First-principles data

When RhBiTe (P2₁/c, #14) is calculated with r²SCAN+rVV10, the E_form is -0.4 eV/atom. When Hf2MnInBi2 (P4/mmm) is calculated with r2SCAN (remark: the magnetic order is undecided), the site magnetic moment (max.) is 3.47 Bohr magnetons, the μ_0M_s is 0.00 T, the modulus of the electron spin polarization P(EF) is 0.0 % and the E(lowest non-FM order) − E(FM) is -0.4 meV per magnetic atom. We ran r2SCAN on TaPtSi (Pnma) and found that its E_form is -0.8 eV/atom. We ran r2SCAN on Os₂KB₂ (I4/mmm, #139) and found that its magnetic moment is 0.0 Bohr magnetons per atom. When GaN with 22% AlN, doped with 10^15.5 cm⁻³ Mg, grown at 880 °C with anion share 1 is calculated with VASP (PBEsol with hybrid band edges), the acceptor ionization energy is 0.681 eV. When SnScBa (P4/nmm, #129) is calculated with r2SCAN, the magnetic moment is 0.0 Bohr magnetons per atom. We ran r2SCAN on Al₂Tb (Fd-3m, #227) and found that its E_form is -0.6 eV/atom. When MgLu₂O₄ (Fd-3m, #227) is calculated with r2SCAN, the theoretical Eg^dir is 4.19 eV.